* Sc4PdCu2Ga (R-3m), neutral Cu-on-Pd antisite, 32-atom cell, from the pure elements: DFT (r2SCAN) defect formation energy 1.3 eV